1. SnCl2 (stannous chloride) (space group C2/m): r²SCAN+rVV10 d_avg (Cl site to first-shell neighbours) 2.822 Å
2. Li2PbCl4 (lithium lead chloride) (space group C2/m): r2SCAN d_avg (Cl site to first-shell neighbours) 2.396 Å